Calculated properties

Task: estimate the r²SCAN+rVV10 result for FeZr₆Cl₁₄ (Cmce, No. 64) (300 K).
Answer: 50% thermal conductivity accumulation frequency 27 cm-1 and 90% thermal conductivity accumulation frequency 54 cm-1

Q: What does DFT-r2SCAN give for Y4TiSi2O9F6 (Cmcm) (at 300 K)?
A: The 50% thermal conductivity accumulation frequency is 69 cm-1 and the 90% thermal conductivity accumulation frequency is 188 cm-1.

Q: What does DFT-r2SCAN give for SrCaYBiO₆ (P1̄, No. 2) (300 K)?
A: The 50% thermal conductivity accumulation frequency is 49 cm-1 and the 90% thermal conductivity accumulation frequency is 208 cm-1.

Task: estimate the DFT-r2SCAN result for La₃InO₆ (Cmc2₁, No. 36) (600 K).
Answer: 50% thermal conductivity accumulation frequency 47 cm-1 and 90% thermal conductivity accumulation frequency 140 cm-1

Q: What does DFT-r2SCAN give for In₃GaO₆ (R3̄, No. 148) (300 K)?
A: The 50% thermal conductivity accumulation frequency is 59 cm-1 and the 90% thermal conductivity accumulation frequency is 129 cm-1.

Q: What does DFT-r2SCAN give for Ba₂YAuO₆ (Fm3̄m, No. 225) (600 K)?
A: The 50% thermal conductivity accumulation frequency is 80 cm-1 and the 90% thermal conductivity accumulation frequency is 272 cm-1.

Task: estimate the r²SCAN+rVV10 result for Sr₃AlAs₃ (Cmce, No. 64) (600 K).
Answer: 50% thermal conductivity accumulation frequency 35 cm-1 and 90% thermal conductivity accumulation frequency 99 cm-1

Task: estimate the r²SCAN+rVV10 result for InOBr (indium oxide bromide) (Pmmn, No. 59) (300 K).
Answer: 50% thermal conductivity accumulation frequency 54 cm-1 and 90% thermal conductivity accumulation frequency 238 cm-1

Task: estimate the r²SCAN+rVV10 result for Ga₂AlSb₃ (I4̄m2, No. 119) (600 K).
Answer: 50% thermal conductivity accumulation frequency 35 cm-1 and 90% thermal conductivity accumulation frequency 76 cm-1

Q: What does DFT-r2SCAN give for Gd₄Zr₃O₁₂ (P1, No. 1) (300 K)?
A: The 50% thermal conductivity accumulation frequency is 49 cm-1 and the 90% thermal conductivity accumulation frequency is 146 cm-1.

Q: What does DFT-r2SCAN give for NaTbO₂ (I4₁/amd, No. 141) (300 K)?
A: The 50% thermal conductivity accumulation frequency is 49 cm-1 and the 90% thermal conductivity accumulation frequency is 252 cm-1.

Task: estimate the DFT-r2SCAN result for BaScSe₂F (P4/mmm, No. 123) (600 K).
Answer: 50% thermal conductivity accumulation frequency 132 cm-1 and 90% thermal conductivity accumulation frequency 246 cm-1

Task: estimate the DFT-r2SCAN result for Sc2CrTeO8 (Cmmm) (at 600 K).
Answer: 50% thermal conductivity accumulation frequency 99 cm-1 and 90% thermal conductivity accumulation frequency 288 cm-1

Q: What does r²SCAN+U give for NiGeF6 (R-3) (at 600 K)?
A: The 50% thermal conductivity accumulation frequency is 70 cm-1 and the 90% thermal conductivity accumulation frequency is 174 cm-1.

Task: estimate the DFT-r2SCAN result for pyrochlore Sm₂Tc₂O₇ (600 K).
Answer: 50% thermal conductivity accumulation frequency 59 cm-1 and 90% thermal conductivity accumulation frequency 212 cm-1

Task: estimate the DFT-r2SCAN result for L10 iron palladium (P4/mmm, No. 123) (600 K).
Answer: 50% thermal conductivity accumulation frequency 92 cm-1 and 90% thermal conductivity accumulation frequency 177 cm-1

Q: What does DFT-r2SCAN give for apatite-type Ba₅Os₃O₁₅Cl (600 K)?
A: The 50% thermal conductivity accumulation frequency is 31 cm-1 and the 90% thermal conductivity accumulation frequency is 177 cm-1.

Task: estimate the DFT-r2SCAN result for In₃O₂F₅ (Pnma, No. 62) (300 K).
Answer: 50% thermal conductivity accumulation frequency 66 cm-1 and 90% thermal conductivity accumulation frequency 173 cm-1

Task: estimate the r²SCAN+U result for CaCrP2O7 (P-1) (at 300 K).
Answer: 50% thermal conductivity accumulation frequency 74 cm-1 and 90% thermal conductivity accumulation frequency 229 cm-1

Q: What does r²SCAN+rVV10 give for Ca₂AsI (R3̄m, No. 166) (300 K)?
A: The 50% thermal conductivity accumulation frequency is 55 cm-1 and the 90% thermal conductivity accumulation frequency is 167 cm-1.

Task: estimate the DFT-r2SCAN result for monoclinic tungstic oxide (P2₁/c, No. 14) (600 K).
Answer: 50% thermal conductivity accumulation frequency 83 cm-1 and 90% thermal conductivity accumulation frequency 391 cm-1

Task: estimate the r²SCAN+rVV10 result for Mg₂Al₂Te₂Se₃ (P3̄m1, No. 164) (600 K).
Answer: 50% thermal conductivity accumulation frequency 54 cm-1 and 90% thermal conductivity accumulation frequency 100 cm-1

Q: What does r²SCAN+rVV10 give for Sc2CF2 (P-3m1) (at 300 K)?
A: The 50% thermal conductivity accumulation frequency is 123 cm-1 and the 90% thermal conductivity accumulation frequency is 271 cm-1.

Task: estimate the r²SCAN+rVV10 result for SrIn₂As₂ (P6₃/mmc, No. 194) (300 K).
Answer: 50% thermal conductivity accumulation frequency 48 cm-1 and 90% thermal conductivity accumulation frequency 112 cm-1